First-principles data

At the r²SCAN+rVV10 level, CrSbTe$_{3}$V (No. 31) (remark: the magnetic order is undecided) shows a magnetization M of 1.00 Bohr magnetons per atom.
At the hybrid DFT (HSE06) level, ScF3 (Pnna) shows a calculated band gap of 8.97 eV.
At the DFT (r2SCAN) level, BaAlSn3 (C2/m) shows a mass density of 5.53 g/cm³, an energy above the lowest-energy combination of other phases of 28 meV atom⁻¹, an energy of cohesion of 3.47 eV per atom and an electronic density of states at the Fermi level N(E$_{F}$) of 0.10 per eV per atom.
At the DFT (r2SCAN) level, MoCu6 (P-1) shows a mass density of 9.33 g/cm³, an energy above the lowest-energy combination of other phases of 32 meV atom⁻¹, an energy of cohesion of 4.11 eV per atom and an electronic density of states at the Fermi level N(E$_{F}$) of 0.33 per eV per atom.
At the DFT (r2SCAN) level, FLaNaO$_{5}$V$_{2}$ (No. 51) shows a cell volume per atom of 11.4 Å3/atom.
According to DFT (r2SCAN), BaOZn (No. 129) has a cell volume per atom of 19.8 Å3/atom.
According to hybrid DFT (HSE06), F$_{4}$O$_{3}$TaV (No. 156) has a calculated min. direct gap of 4.58 eV.
At the HSE06+D3 level, B$_{6}$C$_{2}$F$_{12}$ (No. 148) shows a cell volume per atom of 13.1 Å3/atom.